## aluminum nitride, substitutional Zr on the Al site next to the N vacancy, charge 0, spin 1, about Cs symmetry, nucleus: N with 4 Al at 1.90 to 1.94 Å and 1 Zr at 2.86 Å, 2.86 Å from the atom with the most spin
hybrid DFT (HSE06) results
¹⁴N isotropic hyperfine coupling constant: 8.53 MHz
dipolar hyperfine coupling T of ¹⁴N (A∥ = A_iso + 2T): 0.90 MHz
e²Qq/h (¹⁴N): 0.67 MHz
η: 0.09
N↑ − N↓ in the atom's Voronoi cell: 0.054 electrons
s-orbital spin population in the atom's PAW sphere: 0.006 electrons